HISS run on interstitial O in amorphous InGaZnO4, at a site where it rests at charge 0 as a peroxide ion, with O bonded to Ga at 1.94 Å, Ga at 2.32 Å, and O bonded to Ga at 1.89 Å, Zn at 2.27 Å, Zn at 2.36 Å, Fermi level at the conduction band minimum, against ½O2 (remark: a learned potential made the glass; not checked against measurements, and a related check on crystals missed; a single hole may be bound too weakly; one site in one model) finished: defect formation energy E^f[X^q] for q = -1 = 0.23 eV
HSE06 ΔSCF on r2SCAN+rVV10 geometries run on SiO2 (amorphous, dried, strained and exposed Si, free OH: 1.4/nm²), surface O atom (bonded to 2 Si, and to Al of the adsorbate; 0.4 Å below the adsorbate-free surface's top heavy atom) beside intact adsorbed AlMe3, adsorption density 0.69 nm⁻² (remark: its lab check passed, but had no case like this; one small patch, and a learned potential made the glass; the surface is metastable, as it has a lower form; partly dissociated, with a bond stretched by over 18%; at best metastable, as a reacted form is lower) finished: EB(O 1s) (adsorbate-free surface E_vac = 0, calibrated to one experimental line) = 538.47 eV, O 1s CLS relative to the substrate component = 0.31 eV